DFT results

rhombohedral Pa<sub>3</sub>NaCs<sub>2</sub>S<sub>8</sub> (R3m) was studied in r2SCAN+rVV10, where its DOS(E<sub>F</sub>) (with SOC) equals 0.31 per eV per atom. orthorhombic Pt<sub>5</sub>Rh<sub>2</sub>Fe<sub>2</sub> (Fmmm) was studied in r2SCAN, where its DOS(E<sub>F</sub>) (with SOC) equals 0.71 per eV per atom and its cohesive energy with SOC equals 5.26 eV per atom. monoclinic La<sub>6</sub>SiBi<sub>2</sub>Te<sub>3</sub> (C2/m) was studied in r2SCAN+rVV10, where its DOS(E<sub>F</sub>) (with SOC) equals 0.39 per eV per atom. Within r2SCAN, tetragonal AlAu<sub>6</sub>Ge (I4/mmm) is found to have a DOS(E<sub>F</sub>) (with SOC) of 0.29 per eV per atom. Pd7Sn (Fm-3m) was studied in r2SCAN, where its DOS(E<sub>F</sub>) (with SOC) equals 0.99 per eV per atom. Within r2SCAN, tetragonal Ga<sub>4</sub>Au<sub>3</sub>AgSr<sub>2</sub> (P-4m2) is found to have a DOS(E<sub>F</sub>) (with SOC) of 0.42 per eV per atom. Within r2SCAN, cubic AlMoTiHf (F-43m) is found to have a DOS(E<sub>F</sub>) (with SOC) of 0.64 per eV per atom. monoclinic ZrCu<sub>2</sub>TlF<sub>8</sub> (C2/m) was studied in r2SCAN+U, where its DOS(E<sub>F</sub>) (with SOC) equals 0.39 per eV per atom. Within r2SCAN+U, orthorhombic RuMnBi<sub>2</sub>O<sub>8</sub> (Cmmm) is found to have a DOS(E<sub>F</sub>) (with SOC) of 0.16 per eV per atom. Within r2SCAN, tetragonal Au<sub>3</sub>Ni<sub>4</sub> (I4/mmm) is found to have a DOS(E<sub>F</sub>) (with SOC) of 0.76 per eV per atom. ZrTaNbIr (F-43m) was studied in r2SCAN, where its DOS(E<sub>F</sub>) (with SOC) equals 0.77 per eV per atom and its cohesive energy with SOC equals 6.92 eV per atom. monoclinic Sn<sub>2</sub>Ag<sub>2</sub>Ba<sub>3</sub> (C2/m) was studied in r2SCAN, where its DOS(E<sub>F</sub>) (with SOC) equals 0.57 per eV per atom. Ti10NiSb5 (I422) was studied in r2SCAN, where its DOS(E<sub>F</sub>) (with SOC) equals 0.69 per eV per atom. Within r2SCAN, tetragonal Sn<sub>4</sub>Zn<sub>3</sub>AuSr<sub>2</sub> (P-4m2) is found to have a DOS(E<sub>F</sub>) (with SOC) of 0.28 per eV per atom. Within r2SCAN+rVV10, tetragonal SnGd<sub>4</sub>Se<sub>3</sub> (I4/mmm) is found to have a DOS(E<sub>F</sub>) (with SOC) of 0.39 per eV per atom. Within r2SCAN, tetragonal In<sub>3</sub>AuRh<sub>4</sub> (P4/mmm) is found to have a DOS(E<sub>F</sub>) (with SOC) of 0.45 per eV per atom. Within r2SCAN, Mg3Pd12Pt (P4/mmm) is found to have a DOS(E<sub>F</sub>) (with SOC) of 1.13 per eV per atom. SrIr2GeAs (I4mm) was studied in r2SCAN, where its DOS(E<sub>F</sub>) (with SOC) equals 0.35 per eV per atom. Within r2SCAN+rVV10, orthorhombic SnGaSr<sub>2</sub>Te<sub>5</sub> (Cmc2<sub>1</sub>) is found to have a DOS(E<sub>F</sub>) (with SOC) of 0.35 per eV per atom. orthorhombic PtNi<sub>3</sub>Fe<sub>4</sub> (Pmma) was studied in r2SCAN, where its DOS(E<sub>F</sub>) (with SOC) equals 0.68 per eV per atom and its cohesive energy with SOC equals 4.79 eV per atom. Within r2SCAN, Ca3HfPd4 (P4/mmm) is found to have a DOS(E<sub>F</sub>) (with SOC) of 0.45 per eV per atom. orthorhombic IrRh<sub>3</sub>Nb<sub>4</sub> (Pmmm) was studied in r2SCAN, where its DOS(E<sub>F</sub>) (with SOC) equals 0.79 per eV per atom and its cohesive energy with SOC equals 6.43 eV per atom. Ta3Cr8In (P3m1) was studied in r2SCAN, where its DOS(E<sub>F</sub>) (with SOC) equals 0.56 per eV per atom. Within r2SCAN, orthorhombic Pt<sub>2</sub>Fe (Cmcm) is found to have a DOS(E<sub>F</sub>) (with SOC) of 0.52 per eV per atom and a cohesive energy with SOC of 5.22 eV per atom. Within r2SCAN, tetragonal AlAuPd<sub>6</sub> (P4/mmm) is found to have a DOS(E<sub>F</sub>) (with SOC) of 0.86 per eV per atom. SrZnSbF (P4/nmm) was studied in r2SCAN, where its DOS(E<sub>F</sub>) (with SOC) equals 0.01 per eV per atom. Within r2SCAN, cubic SnAg<sub>2</sub>La (Fm-3m) is found to have a DOS(E<sub>F</sub>) (with SOC) of 0.43 per eV per atom. Within r2SCAN, CuAuGa2Se4 (I-42m) is found to have a DOS(E<sub>F</sub>) (with SOC) of 0.00 per eV per atom. Within r2SCAN, cubic In<sub>2</sub>PtLi (Fm-3m) is found to have a DOS(E<sub>F</sub>) (with SOC) of 0.23 per eV per atom. Within r2SCAN, monoclinic BiNb<sub>2</sub>Ti<sub>6</sub> (P2<sub>1</sub>/m) is found to have a DOS(E<sub>F</sub>) (with SOC) of 0.89 per eV per atom. Within r2SCAN+rVV10, AuCu3-type Bi<sub>3</sub>La is found to have a DOS(E<sub>F</sub>) (with SOC) of 0.65 per eV per atom. Within r2SCAN, cubic Ir<sub>7</sub>Ca<sub>4</sub>Sb<sub>6</sub> (Im-3m) is found to have a DOS(E<sub>F</sub>) (with SOC) of 0.38 per eV per atom.